DFT results

Q: What does r2SCAN+rVV10 give for TaGa₂Cu₂Se₅ [P1]?
A: The density is 6.58 g/cm³, the energy above competing phases is 66 meV/atom, the cohesive energy is 4.19 eV/atom and the states at Fermi level is 0.23 per eV per atom.